Simulation summary

compound  symmetry  system  functional  remark  workfunction [eV]  lab value
Sr2Sb2Te(1 0 1)  I4/mmm, #139  12.5 Å film  DFT (PBEsol)  doubtful  2.61  -
Zr2CrN3  Immm  (001) surface, 9.3 Å film  r2SCAN+rVV10  -  3.42  -
In2Rh(1 1 1)  Fm-3m, #225  14.5 Å film  HISS  -  4.04  -
InLaMgSr(1 1 0)  F-43m, #216  14.0 Å film  DFT (PBEsol)  -  3.21  -
Te(0 0 1)  Pm-3m, #221  9.5 Å film  r2SCAN+D3(BJ)+SOC  -  4.44  Te (hexagonal, P3121): work function 4.95 eV
LiO2  Pa-3  (001) surface, 7.2 Å film  rev-vdW-DF2  -  5.69  -
NiPt4V5(1 0 1)  P4/mmm, #123  5.3 Å film  DFT (r2SCAN)  -  4.58  -
Al3NiMn2(1 1 0)  P4/mmm, #123  5.9 Å film  DFT (r2SCAN)  -  4.61  -
RhCoAs2(0 1 0)  P2_1/m, #11  5.3 Å film  WC  -  4.90  -
Al3La3Si(0 1 0)  Imm2, #44  11.0 Å film  hybrid DFT (HSE06)  -  3.37  -
MgCa5(1 1 0)  P4/mmm, #123  5.6 Å film  rMS-RPBEl  -  2.59  -
CoCuCsS2(1 0 0)  I-4m2, #119  5.7 Å film  DFT (r2SCAN)  doubtful  3.66  -